Simulation summary

Formula  Symmetry  Case  Theory  Remark  Result
NaNbS6  Cc  at 300 K  r2SCAN  -  wavenumber below which modes carry 50% of the heat in a polycrystal with 100 nm grains 41 1/cm; wavenumber below which modes carry 90% of the heat in a polycrystal with 100 nm grains 115 1/cm
Ag$_{2}$GeS$_{3}$  Cmc2$_{1}$  -  r2SCAN with spin–orbit coupling  The undoped crystal's own electrons and holes change the coefficient by 10 μV/K or more up to 10¹⁸ per cm³ at 900 K, and the second set's often at heavier doping and lower temperature too. Those values hang on the gap, and on giving electrons and holes the same relaxation time. r2SCAN usually makes a gap too narrow. HSE06 gives these bands a gap of 1.62 eV  undoped electrical conductivity over relaxation time along the a axis at 600 K 0.00061 ×10¹⁸ per Ω m s; undoped electrical conductivity over relaxation time along the a axis at 900 K 0.021 ×10¹⁸ per Ω m s; intrinsic b-axis conductivity normalised by the relaxation time τ at 600 K 0.00054 ×10¹⁸ per Ω m s; intrinsic b-axis conductivity normalised by the relaxation time τ at 900 K 0.019 ×10¹⁸ per Ω m s; intrinsic σ/τ along c at 600 K 0.00083 ×10¹⁸ per Ω m s; intrinsic σ/τ along c at 900 K 0.030 ×10¹⁸ per Ω m s